{"compound": "N_O near the a-Al2O3/a-InGa3Zn2O8 interface", "system": "at a depth of 6.3 Å in amorphous InGa3Zn2O8 from interface 1", "method": "TASK", "remark": "one site in one model; a metastable level in HSE06; the same calculation in HSE06 missed its lab check", "(+1/0) charge transition level above the VBM of amorphous InGa3Zn2O8 [eV]": 1.04, "(0/-1) charge transition level above the VBM of amorphous InGa3Zn2O8 [eV]": 1.31}
{"compound": "near-interface C_O plus H in an a-HfO2/a-InGa3Zn2O8 stack", "system": "at a depth of 1.9 Å in amorphous InGa3Zn2O8 from interface 1", "method": "HSE06 hybrid DFT", "remark": "one site in one model; one charge is only metastable; the passivant doesn't stay bonded at the defect; includes a wider rearrangement of the stack; a lower state of another sort isn't counted; its depth differs with its charge; this method missed its lab check", "(+3/+2) charge transition level above the VBM of amorphous InGa3Zn2O8 [eV]": 4.48}